DFT results

formula; space group; system; theory; change of the net moment by a vacancy [μB]
Sr2Pd12Si7; P-6, hexagonal; neutral V_Pd; r²SCAN; 0.00
Sc5Co2In4; Pbam, orthorhombic; neutral V_Sc; r²SCAN; 0.99
BaAu3Ga2; Cmcm, orthorhombic; neutral V_Ga; r²SCAN; 0.00
Ca4MnF10; R-3m; neutral Mn vacancy; r2SCAN+U; 3